DFT results

crystal  space group  system  functional  remark  ΔE_B(Al 2p) relative to the perfect crystal [eV]  initial-state contribution to the Al 2p core-level shift relative to the perfect crystal [eV]  final-state term of the Al 2p CLS (referenced to the defect-free bulk) [eV]
α-aluminum(III) oxide  #167  oxygen–silicon defect pair (Oᵢ–Si_Al), charge -1, atom: Al with 7 O at 1.82 to 2.36 Å, 2.0 Å from the defect  r²SCAN ΔSCF  such values missed their lab check, which had only other elements  -0.27  -0.23  -0.04